## third transition state in the aqueous cleavage of the Ga-O bond of Ga(OH)2(H2O)-OSi(OH)3 (a cluster model of a silicate of Ga) by H2O2 (keeping its O-O bond), 3 further explicit waters, etchant at 1 mol/L, a path on which the metal first binds the new group; at this point: 2 H transfers
ωB97M-V/SMD//B3LYP-D4 results
Ga-O WBO (bond to leaving group): 0.47
intrinsic atomic orbital partial charge on the central gallium atom: 1.37 e
leaving-oxygen IAO charge: -0.91 e